Task: estimate the PET-OMat-S (machine-learned potential) result for LaNiRuSi2 [#129] (remark: without LO-TO splitting).
Answer: highest-frequency Γ mode without LO–TO splitting 370 1/cm

Q: What does r2SCAN give for AlB4P4Sb [#44]?
A: The E_form is -0.18 eV per atom.

Task: estimate the rev-vdW-DF2 result for Zr2NbSi2 [#127] (-3.6% uniaxial deformation along [110], cell otherwise fixed).
Answer: DOS within ~0.2 eV of EF 0.413 states/eV per atom

Q: What does HSE06 give for BaAg2Ge2 [I4/mmm]?
A: The calculated Eg is 0.00 eV.

Q: What does HISS give for Ti2CoPd2Si4 [P-3m1] (-0.8% uniaxial strain along [11-20])?
A: The volume is 15.1 Å³/atom.

Task: estimate the HSE06 result for LuIn2 [#191].
Answer: DOS within ~0.2 eV of EF 0.300 states/eV per atom and average band velocity magnitude at EF 8.106 10⁵ m/s

Task: estimate the PBEsol+D3 result for Ga2Au2Sn [#156].
Answer: calculated Eg 0.00 eV

Task: estimate the PBEsol result for Hf2PtNiSi4 [Pm] (+1.5% biaxial strain in the (001) plane).
Answer: DOS within ~0.2 eV of EF 0.313 states/eV per atom, E_strained − E_unstrained 4.728 meV atom⁻¹ and average in-plane stress (tensile positive) 3.317 GPa

Task: estimate the r2SCAN result for CrCo2PtN [#123].
Answer: DOS within ~0.2 eV of EF 0.736 states/eV per atom, spin polarization ratio near the Fermi energy -12.89 % and max. atomic spin moment ms 2.712 μ_B

Task: estimate the TM result for TaFe6Ga [#123] (+3% [001] uniaxial strain).
Answer: net spin moment 1.45 μB per atom

Q: What does r2SCAN give for KRhF6 [#148]?
A: The volume is 14.1 Å³/atom.

Q: What does HSE06 give for ZrVS2 [#51] (in the ZrTiS2 lattice)?
A: The calculated Eg is 0.00 eV.